Compound	Case	Functional	Result
gaseous AsCl3	name: arsenic trichloride	ωB97M-V//ωB97X-D3(BJ)	E(cation, optimized) − E(cation, neutral geometry) -0.43 eV
gaseous ZrCl2(NEtMe)	name: dichloro(ethylmethylamido)zirconium	ωB97M-V//ωB97X-D3(BJ)	cation energy change on optimisation from the neutral molecule's geometry (cation isomerises) -0.31 eV; energy of the relaxed anion relative to the anion at the neutral geometry -0.08 eV